Calculated properties

Crystal & Space group & System & Functional & Result \\
\hline
orthorhombic WIrO5 & Amm2, orthorhombic & (001) in-plane biaxial strain of +1.6% & MACE-MPA-0 (machine-learned potential) & energy relative to the unstrained structure 9.395 meV atom⁻¹; mean biaxial stress (tension positive) 6.629 GPa \\
rhombohedral Pt2CsSe3 & R-3m, rhombohedral & (10-10) in-plane biaxial strain of -1% & PET-OMat-S (machine-learned potential) & energy relative to the unstrained structure 0.857 meV atom⁻¹; mean biaxial stress (tension positive) -0.471 GPa \\
post-perovskite calcium iridate & - & (001) in-plane biaxial strain of +1.6%, no out-of-plane cell relaxation & SevenNet-l3i5 (machine-learned potential) & energy relative to the unstrained structure 6.534 meV atom⁻¹; mean biaxial stress (tension positive) 5.402 GPa \\
tetragonal AuHf2 & I4/mmm, tetragonal & ε_[100] = -2.25%, uniaxial & PET-OMat-S (machine-learned potential) & energy relative to the unstrained structure 4.236 meV atom⁻¹; σ (uniaxial, tension positive) -2.920 GPa \\